{"compound": "an O vacancy near the interface of HfO2/SiO2 on Si0.75Ge0.25(001) strained to Si", "system": "2.6 Å into the amorphous SiO2 from interface 1, the upper (001) face of Si0.75Ge0.25 against SiO2, total charge 0, reaction: among the atoms of Si-Si + HF, a step that breaks F-H and forms Hf-O, O-Hf, Si-H and Si-F", "method": "RPBE + transition-state theory with a kT/h prefactor", "remark": "one path at one site in one model; a more direct path may be much lower; the reactants have a lower arrangement; not checked against measurements", "lg(k_f/s⁻¹), ZPE-corrected, at 125 °C": 6.6, "lg(k_f/s⁻¹), ZPE-corrected, at 400 °C": 9.4}
{"compound": "TS1 for Si-Ge hydrolysis of SiH2(GeH3)-GeH3 (SiGe cluster model) in water", "system": "6 further explicit waters, in pure water, associative path; at this point: Si-O forms and 2 H transfers", "method": "ωB97M-V/SMD//B3LYP-D4", "Wiberg bond index (WBI) for the Si-Ge bond to the departing group": 0.96, "IAO partial charge of the central Si [e]": 0.58, "partial charge on the leaving germanium from intrinsic atomic orbital analysis [e]": 0.17, "WBI(Si–O, forming)": 0.38}